DFT results

Q: What does rev-vdW-DF2//r2SCAN+rVV10 give for the reaction O-H* + Hf(NMe2)4 → O-Hf(NMe2)3* + HNMe2 (first ligand exchange) on (010)-oriented β-Ga2O3 with a hydroxylated surface, 5.8 terminal and 5.8 bridge-bonded OH per nm² (in-plane supercell area 1.37 nm²) (remark: not checked against measurements; other bonds change too)?
A: The energy of the separated products relative to the separated reactants is -1.41 eV, the energy change from separated reactants to products still adsorbed on the surface is -2.23 eV and the product desorption energy is 0.82 eV.

Q: What does PBE0-D3(BJ)//ωB97X-D3(BJ) give for CrBr(g) + e⁻ → Cr(g) + Br⁻(g) (remark: not checked against measurements)?
A: The E_th (thermochemical, 0 K) is -0.05 eV.

Task: estimate the r2SCAN result for wurtzite-structure GaN containing 6.25 at.% zinc and 2.08 at.% molybdenum relative to total cations (fully relaxed Ga44Zn3MoN48 supercell, one special quasi-random structure) (remark: not checked against measurements).
Answer: a 3.195 angstrom and c 5.195 angstrom

Task: estimate the DD-PBE0 result for N_O in amorphous In-Ga oxide (In:Ga = 1:2) (at an O site originally bonded to Ga at 1.79 Å, Ga at 1.83 Å) (remark: a learned potential made the glass; not checked against measurements, and a related check on crystals missed; one site in one model).
Answer: energy of reaction of ½N2 with the oxygen vacancy of charge 0 to give a filled site of charge -1 (Fermi level at the bottom of the conduction band, negative if energetically favourable) 0.29 eV and energy of reaction of ½N2 with the oxygen vacancy of charge +2 to give a filled site of charge -1 (Fermi level at the bottom of the conduction band, negative if energetically favourable) -3.04 eV

Task: estimate the HSE06 result for H_i point defect near the interface of a-Al2O3 on a-InGaZn4O7 (host a-InGaZn4O7, depth from interface 2: 6.9 Å, bonded neighbors: 1 O at q = +1, 1 In and 1 Zn at q = -1, Fermi level: VBM of a-InGaZn4O7, reservoir: H2 molecules) (remark: one site in one model; not checked against measurements).
Answer: formation energy, charge state -1 2.84 eV

Q: What does HSE06 ΔSCF on r2SCAN+rVV10 geometries give for an O atom (in C4H11O3Si; bonded to C and Si; accepting an H bond from O) of the adsorbed product of the step O-Si(OEt)3* + H2O → O-Si(OH)(OEt)2* + EtOH (earlier: Si(OEt)4 binds at O-H and loses OEt as EtOH) on α-cristobalite SiO2(101) slab with single (Q3) silanols at a coverage of 4.9 nm⁻² (θ = 0.61 nm⁻²) (remark: its lab check passed, but had no case like this; the product may have lower forms)?
A: The E_B(O 1s) (adsorbate-free surface E_vac = 0, calibrated to one experimental line) is 538.18 eV and the O 1s CLS relative to the substrate component is 0.23 eV.

Task: estimate the harmonic transition-state theory on optB88-vdW//rev-vdW-DF2 result for the reaction MoH* + H* → Mo* + H2* on Mo/N-terminated β-Mo2N(001) (remark: the same calculation in rev-vdW-DF2 missed its lab check on barriers; only an estimate, as no saddle converged).
Answer: log10 of the forward rate constant in site⁻¹ s⁻¹ at 200 °C and unit coverages 2.2, log10 of the forward rate constant in site⁻¹ s⁻¹ at 300 °C and unit coverages 4.1, log10 of the forward rate constant in site⁻¹ s⁻¹ at 400 °C and unit coverages 5.4 and log10 of the reverse reaction rate per site in s⁻¹ at unit coverages and 300 °C 8.9

Task: estimate the r2SCAN result for cleavage along the (210) plane of NaCl (common salt) (#225) (remark: this method missed its lab check; leaves out plastic flow and lattice trapping).
Answer: Griffith K_Ic for the least tough crack-front direction 0.172 MPa m^0.5 and Griffith K_Ic for the toughest crack-front direction 0.178 MPa m^0.5